{"compound": "trigonal Sn3Ge4C", "space_group": "P3m1", "method": "GFN1-xTB (tight binding)", "wavenumber of the lowest-lying optical phonon at the Brillouin zone centre (negative if imaginary) [cm^-1]": -32.44}